First-principles data

Q: What does RPBE//rev-vdW-DF2 give for the reaction Si3H8* → SiH3SiH2* + SiH3* on Si-terminated PtSi(011) (axes b < a < c) precovered with 5.1 F per nm² (1.58 nm² surface supercell) (remark: the barrier may be too high, as the path starts above the reactants' lowest state; the surface itself rearranges; the layer rearranges into a higher form than its reference, and a lower one may exist)?
A: The reverse E_a relative to isolated adsorbed products is 3.51 eV and the apparent activation energy relative to the gas-phase reactant is 4.05 eV.

Task: estimate the rev-vdW-DF2 result for the surface reaction SiH2I2_ad → SiH2I_ad + I_ad on Si-terminated WSi2(112) (tetragonal phase) in the presence of 6.4 coadsorbed Br per nm² (1.24 nm² surface supercell) (remark: this method missed its lab check on clean surfaces' barriers; the surface itself rearranges; the layer rearranges into a higher form than its reference, and a lower one may exist; the layer has a lower arrangement that the search missed).
Answer: reverse E_a relative to isolated adsorbed products 1.50 eV

Task: estimate the r2SCAN+rVV10//rev-vdW-DF2 result for the reaction Si2H6* → 2 SiH3* on Ni/Si-terminated NiSi(111) precovered with 0.6 iPr-dad per nm² (1.54 nm² cell, iPr-dad: 1,4-diisopropyl-1,4-diazabutadiene) (remark: the same calculation in rev-vdW-DF2 missed its lab check on clean surfaces' barriers).
Answer: reverse E_a relative to isolated adsorbed products 2.00 eV and apparent activation energy relative to the gas-phase reactant -0.14 eV

Task: estimate the rev-vdW-DF2 result for CH3CH2I* dissociation to CH2CH2I* and H* on the Mo(110) surface at a Cp precoverage of 2.3 nm⁻² (1.75 nm² surface supercell) (remark: this method missed its lab check on clean surfaces' barriers; an adsorbed state may be short-lived; the saddle is mainly another motion than the bond's breaking; further bonds break past the saddle).
Answer: reverse E_a relative to isolated adsorbed products 0.05 eV

Q: What does r2SCAN+rVV10//rev-vdW-DF2 give for the reaction Si3H8* → SiH3SiHSiH3* + H* on Ru/Si-terminated CsCl-type RuSi(110) with 3.1 PF3 per nm² preadsorbed (0.97 nm² surface supercell) (remark: the same calculation in rev-vdW-DF2 missed its lab check on clean surfaces' barriers; an adsorbate has partly split; an adsorbed state may be short-lived)?
A: The reverse E_a relative to isolated adsorbed products is 0.83 eV.

Task: estimate the rev-vdW-DF2 result for bond scission AlH(CH3)2* → Al(CH3)2* + H* on Al/Ni-terminated NiAl(110) bearing 2.4 coadsorbed dimethylaminopropoxide (dmap) per nm² (1.64 nm² cell, dmap: 1-dimethylamino-2-propoxide) (remark: this method missed its lab check on clean surfaces' barriers; the layer rearranges into a higher form than its reference, and a lower one may exist; the layer rearranges into a lower form than its reference; the layer has a lower arrangement that the search missed; only an estimate, as no saddle converged; the top lies below the separated reactants or products).
Answer: reverse E_a relative to isolated adsorbed products -0.02 eV

Q: What does RPBE//rev-vdW-DF2 give for SiH3CH3* dissociation to SiH2CH3* + H* on the (10-12) face of Si-terminated TaSi2 carrying 3.9 N(CH3)2 per nm² (1.53 nm² surface supercell) (remark: the surface itself rearranges; the layer rearranges into a higher form than its reference, and a lower one may exist; getting through the layer probably has a higher barrier)?
A: The reverse E_a relative to isolated adsorbed products is 0.87 eV, the apparent activation energy relative to the gas-phase reactant is 0.91 eV and the ΔE_TS relative to the clean surface (gas-phase reference for both) is 0.91 eV.

Task: estimate the rev-vdW-DF2 result for HCOOH* + F* → HCOO* + HF* on Ir(211) predosed to 12.8 F per nm² (1.09 nm² surface supercell) (remark: this method missed its lab check on clean surfaces' barriers; the layer rearranges into a higher form than its reference, and a lower one may exist; an adsorbed state may be short-lived).
Answer: reverse E_a relative to isolated adsorbed products 0.83 eV

Task: estimate the r2SCAN+rVV10//rev-vdW-DF2 result for SiH2I2* → SiHI2* + H* on the Si-terminated tetragonal MoSi2(112) surface with 4.0 PF3/nm² preadsorbed (1.24 nm² surface supercell) (remark: the same calculation in rev-vdW-DF2 missed its lab check on clean surfaces' barriers; the surface itself rearranges; the layer rearranges into a lower form than its reference; an adsorbed state may be short-lived; the layer has a lower arrangement that the search missed; the search may have missed a lower arrangement of the layer; only an estimate, as no saddle converged).
Answer: reverse E_a relative to isolated adsorbed products 2.30 eV

Task: estimate the optB88-vdW//rev-vdW-DF2 result for SiH2Cl2* dissociation to SiHCl2* + H* on the (110) face of Si-terminated Mo3Si carrying 3.0 CO per nm² (1.35 nm² surface supercell) (remark: the same calculation in rev-vdW-DF2 missed its lab check on clean surfaces' barriers; the top lies below the separated reactants or products).
Answer: reverse E_a relative to isolated adsorbed products -0.02 eV, apparent activation energy relative to the gas-phase reactant -1.23 eV and ΔE_TS relative to the clean surface (gas-phase reference for both) 0.06 eV

Q: What does r2SCAN+rVV10//rev-vdW-DF2 give for the reaction CH4* → CH3* + H* on Si-terminated IrSi(011) (axes b < a < c) precovered with 8.9 CH3 per nm² (1.57 nm² surface supercell) (remark: the same calculation in rev-vdW-DF2 missed its lab check on clean surfaces' barriers; the layer has a lower arrangement that the search missed; counts from the reactant's rearranged layer; the top may be too high, as its layer is in a higher form than the reactant's)?
A: The reverse E_a relative to isolated adsorbed products is 1.61 eV, the apparent activation energy relative to the gas-phase reactant is 1.74 eV and the ΔE_TS relative to the clean surface (gas-phase reference for both) is 0.99 eV.

Task: estimate the RPBE//rev-vdW-DF2 result for HCHO* → HCO* + H* on Ru(0001) precovered with 2.0 CH2CHCHCH2/nm² (1.02 nm² surface supercell) (remark: an adsorbed state may be short-lived).
Answer: reverse E_a relative to isolated adsorbed products 0.64 eV

Q: What does rev-vdW-DF2 give for the reaction H2* + Cl* → HCl* + H* on Al-terminated Al3Ta(110) precovered with 8.6 Cl per nm² (1.4 nm² cell) (remark: this method missed its lab check on clean surfaces' barriers; the surface itself rearranges; the layer rearranges into a lower form than its reference; the layer has a lower arrangement that the search missed; may include a further rebuilding of the surface)?
A: The reverse E_a relative to isolated adsorbed products is 1.57 eV.

Q: What does RPBE//rev-vdW-DF2 give for the reaction Al(CH3)2Cl* → Al(CH3)2* + Cl* on Al/Co-terminated CoAl(110) precovered with 6.6 CH3 per nm² (0.91 nm² cell) (remark: the layer rearranges into a higher form than its reference, and a lower one may exist; an adsorbed state may be short-lived; the barrier may be too high, as the path starts above the reactants' lowest state; the saddle has no imaginary mode on a rigid slab)?
A: The reverse E_a relative to isolated adsorbed products is 0.77 eV.

Q: What does rev-vdW-DF2 give for the decomposition of Si3H8* to SiH3SiH2* + SiH3* on Cp-covered Co/Si-terminated CoSi(100) at 1.9 Cp/nm² (1.56 nm² surface supercell) (remark: this method missed its lab check on clean surfaces' barriers)?
A: The reverse E_a relative to isolated adsorbed products is 1.18 eV and the apparent activation energy relative to the gas-phase reactant is -2.71 eV.

Q: What does RPBE//rev-vdW-DF2 give for the reaction SiH4* → SiH3* + H* on Ni-terminated δ-Ni2Si(100) (axes b < a < c) precovered with 13.4 Si per nm² (1.05 nm² cell) (remark: the surface itself rearranges)?
A: The reverse E_a relative to isolated adsorbed products is 2.03 eV and the apparent activation energy relative to the gas-phase reactant is 0.83 eV.

Task: estimate the RPBE//rev-vdW-DF2 result for the decomposition of SiH2Cl2* to SiHCl2* + H* over silicon-terminated NbSi2(10-12) with preadsorbed bromine (6.5 atoms/nm²) (1.53 nm² surface supercell) (remark: the surface itself rearranges; the layer rearranges into a higher form than its reference, and a lower one may exist).
Answer: reverse E_a relative to isolated adsorbed products 0.77 eV and apparent activation energy relative to the gas-phase reactant 2.18 eV

Q: What does optB88-vdW//rev-vdW-DF2 give for RhCl(CO)* → RhCl* + CO* on Rh(211) precovered with 15.0 O atoms/nm² (1.07 nm² surface supercell) (remark: the same calculation in rev-vdW-DF2 missed its lab check on clean surfaces' barriers; the surface itself rearranges; the layer rearranges into a higher form than its reference, and a lower one may exist; an adsorbed state may be short-lived; the search may have missed a lower arrangement of the layer)?
A: The reverse E_a relative to isolated adsorbed products is 1.52 eV.